Calculated properties

Calculations on Al3Ga2ScN6 in P3m1 with PET-OMAD-S (machine-learned potential) yield a volume of 11.4 Å^3/atom.
Calculations on HfSnO4 in C2/m with PBE yield a ⟨dNN⟩ (Sn site, 6-fold coordination) of 2.096 Å.